{"formula": "bare m-HfO₂(1̄11) surface", "case": "surface O atom (bonded to 2 Hf, and to Br of the adsorbate; 0.1 Å above the adsorbate-free surface's top heavy atom) beside reacted Br2 (split into Br (on Hf) and Br (on O)), coverage 0.76 per nm²", "xc": "HSE06 ΔSCF on r2SCAN+rVV10 geometries", "remark": "its lab check passed, but had no case like this; other products may be lower; less sure, as electrons probably drifted into a level that the hole pulls down", "core-level O 1s binding energy (from the vacuum level of the adsorbate-free surface, calibrated to one measured line) [eV]": 537.10, "core-level O 1s binding-energy shift (relative to the substrate's own line) [eV]": 1.61}